Calculated properties

| formula | method | r(Mo···C) of the scissile bond in the transition structure [Å] | rigid-slab imaginary frequency at the first-order saddle point, given as a positive number [cm⁻¹] | Bader charge on the adsorbate in the transition state (net) [e] | ΔZPE‡ (forward) [eV] |
|---|---|---|---|---|---|
| splitting of chemisorbed Mo(CO) into a molybdenum adatom and adsorbed CO on Mo(110) | rev-vdW-DF2 | 2.77 | 45 | -0.51 | 0.02 |